At the HSE06 ΔSCF on r²SCAN+rVV10 geometries level, a surface Hf atom (bonded to 4 O and 2 F, and to N of the adsorbate; 0.9 Å below the adsorbate-free surface's top heavy atom; one of 2 alike) beside intact adsorbed Hf(NMe2)4 on F-terminated monoclinic HfO2(001) (7.6 bridging F/nm²) (coverage 0.95 per nm²) (remark: its lab check passed, but had no case like this; one of several forms of this termination; the surface is metastable, as it has a lower form; less sure for a transition metal in a compound) shows a Hf 4f7/2 binding energy shift relative to the substrate peak of -0.06 eV.